* amorphous Al2O3 with 7.2 OH per nm², I atom (in I3Si; bonded to Si; one of 3 alike) of reacted SiI4 (split into I3Si (on O) and I (with no bond to the surface)), coverage 0.90 per nm²: r²SCAN on r²SCAN+rVV10 geometries (remark: one small patch, and a learned potential made the glass; the surface is metastable, as it has a lower form; other products may be lower) I Bader charge (ground state) -0.40 e, Bader atomic charge q(I) in the core-hole final state, hole charge counted 0.14 e, increase in the adsorbate's Bader electron population with the core hole (an overestimate of the charge transfer) 0.12, peak-to-peak variation of the initial-state iodine 3d5/2 shift among like atoms 0.15 eV